DFT results

- amorphous indium gallium zinc oxide (In:Ga:Zn = 3:1:2 in atomic ratio) with interstitial hydrogen, mean over sites, Fermi level at the conduction band minimum, against ½H₂: HSE06 (remark: a learned potential made the glass; not checked against measurements) formation energy (charge +1) -0.99 eV, formation energy (charge -1, counting only the hydride at -1) 1.25 eV
- N on O's site in amorphous InGaZnO4 of low density (4.75 g/cm³), at an O site originally bonded to Ga at 1.82 Å, In at 2.15 Å, In at 2.16 Å, Fermi level at the conduction band minimum, against ½N2 and ½O2: HSE06 (remark: a learned potential made the glass; not checked against measurements, and a related check on crystals missed; one site in one model) formation energy (charge +1) 6.42 eV, formation energy (charge -1) 3.78 eV
- CH₃NC on Si-terminated MnP-type RhSi(011), axes b < a < c: r²SCAN+rVV10//rev-vdW-DF2 (remark: the same calculation in rev-vdW-DF2 missed its lab check) formation energy (against CH4(g), NH3(g) and H2(g)) 3.24 eV
- Al(EtCp)(CH3) adsorbed on Al-terminated RuAl(100): RPBE//rev-vdW-DF2 (remark: the same calculation in rev-vdW-DF2 missed its lab check) formation energy (against Al(s), CH4(g) and H2(g)) 8.91 eV
- Mo(110) with adsorbed CHCHCHCHCH: rev-vdW-DF2 (remark: this method missed its lab check) formation energy (against CH4(g) and H2(g)) 2.97 eV
- interstitial molecular O₂ in amorphous indium zinc oxide (In:Zn = 2:1), site next to a void, relaxing at q = 0 to triplet O₂ with no O–metal bonds, Fermi level at the CBM, referenced to gas-phase O₂: HISS (remark: a learned potential made the glass; not checked against measurements, and a related check on crystals missed; without dispersion; one site in one model) formation energy (charge 0) 1.53 eV, formation energy (charge -1) 0.14 eV, formation energy (charge -2) -0.47 eV
- SiF(CH3)2 adsorbed on W(110): optB88-vdW//rev-vdW-DF2 (remark: the same calculation in rev-vdW-DF2 missed its lab check) formation energy (against CH4(g), SiH4(g), HF(g) and H2(g)) -2.06 eV
- near-interface Si vacancy in Si₄O₅N₂/Si(001), site coordinated to 4 Si in the Si layer, 5.0 Å from interface 2, Fermi level at the top of the Si valence band, with respect to elemental Si: HISS (remark: one site in one model; the defect moves or rebonds away from this site; not checked against measurements) formation energy (charge -1) 3.95 eV
- NiSi in Pnma, orthorhombic, neutral vacancy on the Si sublattice: PBEsol on r²SCAN geometries (remark: not checked against measurements) formation energy (against bulk Si) 2.08 eV
- Ru(101̄1) with adsorbed SiH₂OH: RPBE//rev-vdW-DF2 (remark: the same calculation in rev-vdW-DF2 missed its lab check; some starts fell apart, so it may be short-lived) formation energy (against H2O(g), SiH4(g) and H2(g)) -2.61 eV
- SiH₂* on Si-terminated t-WSi₂(112): RPBE//rev-vdW-DF2 (remark: the same calculation in rev-vdW-DF2 missed its lab check) formation energy (against SiH4(g) and H2(g)) -0.29 eV
- Ir(C2H4)Cp adsorbed on Si-terminated IrSi(011) (axes b < a < c): optB88-vdW//rev-vdW-DF2 (remark: the same calculation in rev-vdW-DF2 missed its lab check) formation energy (against Ir(s), CH4(g) and H2(g)) 6.84 eV
- interstitial hydrogen near the 4H-SiC(11̄00)/SiO₂ interface, 2.0 Å into the 4H-SiC from interface 1, bonded to 1 C + 1 Si at charge +1, bonded to 1 C at charge -1, Fermi level at the VBM of 4H-SiC, against H2 molecules: HSE06 (remark: one site in one model; not checked against measurements) formation energy (charge +1) 0.38 eV, formation energy (charge 0) 2.30 eV, formation energy (charge -1) 3.84 eV
- Pt(PF₃)₂ on the Si-terminated PtSi(011) surface (axes b < a < c): optB88-vdW//rev-vdW-DF2 (remark: the same calculation in rev-vdW-DF2 missed its lab check) formation energy (against Pt(s), HF(g), PH3(g) and H2(g)) -5.54 eV
- Al(C2H5) adsorbed on Al/Rh-terminated RhAl(110): RPBE//rev-vdW-DF2 (remark: the same calculation in rev-vdW-DF2 missed its lab check) formation energy (against Al(s), CH4(g) and H2(g)) 0.30 eV
- Cu(111) with adsorbed CH₃NHC: optB88-vdW//rev-vdW-DF2 (remark: the same calculation in rev-vdW-DF2 missed its lab check) formation energy (against CH4(g), NH3(g) and H2(g)) 2.99 eV
- Ru(cyclo[CCHCHCHCHCH]) adsorbed on Ru/Si-terminated CsCl-type RuSi(110): optB88-vdW//rev-vdW-DF2 (remark: the same calculation in rev-vdW-DF2 missed its lab check) formation energy (against Ru(s), CH4(g) and H2(g)) 7.40 eV
- CH3CH(CH2)NCHCNCCH2 adsorbed on Ni-terminated δ-Ni2Si(100) (axes b < a < c): RPBE//rev-vdW-DF2 (remark: the same calculation in rev-vdW-DF2 missed its lab check) formation energy (against CH4(g), NH3(g) and H2(g)) 11.23 eV
- Ni(PF3)2 adsorbed on Si-terminated NiSi2(111): RPBE//rev-vdW-DF2 (remark: the same calculation in rev-vdW-DF2 missed its lab check) formation energy (against Ni(s), HF(g), PH3(g) and H2(g)) -3.10 eV
- ring-C6 adsorbed on Si-terminated C54-TiSi2(111), ring-C6: a ring of bare carbon atoms: RPBE//rev-vdW-DF2 (remark: the same calculation in rev-vdW-DF2 missed its lab check; the surface itself rearranges) formation energy (against CH4(g) and H2(g)) 12.73 eV
- F interstitial in an amorphous In-Ga mixed oxide (In:Ga = 1:2 by moles of metal), site where it relaxes to a fluoride ion in the -1 charge state, F coordinated to Ga (1.94 Å) and In (2.28 Å), Fermi level at the CBM, relative to ½F₂: HSE06 (relaxed in HSE06) (remark: a learned potential made the glass; not checked against measurements; one site in one model; includes a lasting rearrangement of the glass) formation energy (charge -1) -3.66 eV
- adsorbed RhF on Rh(111) with preadsorbed N at 6.0 atoms/nm², cell cross-section 1.01 nm^2: RPBE//rev-vdW-DF2 (remark: the same calculation in rev-vdW-DF2 missed its lab check on clean surfaces; the layer has a lower arrangement that the search missed) formation energy (against Rh(s), HF(g) and H2(g)) 1.05 eV, change in adsorption energy from the clean surface (positive if weaker) 0.04 eV
- N on O's site in amorphous In-Ga-Zn oxide (In:Ga:Zn = 2:1:2), at an O site originally bonded to Ga at 1.90 Å, Zn at 2.05 Å, Zn at 2.05 Å, Zn at 2.05 Å, Fermi level at the conduction band minimum, against ½N2 and ½O2: r2SCAN (remark: a learned potential made the glass; not checked against measurements, and a related check on crystals missed; one site in one model) formation energy (charge +1) 4.08 eV, formation energy (charge -1) 4.19 eV
- missing O atom near the interface of amorphous Al₂O₃ with amorphous SiO₂, 0.1 Å deep in a-SiO₂ from interface 2, bonded to 1 Al and 1 Si, for E_F at the valence band edge of a-Al₂O₃ and O₂ molecules as the reservoir: HISS (remark: one site in one model; a nearby site is lower; a lower state of another sort isn't counted; includes a wider rearrangement of the stack; not converged with the cell's size; not checked against measurements) formation energy (charge +2) 1.03 eV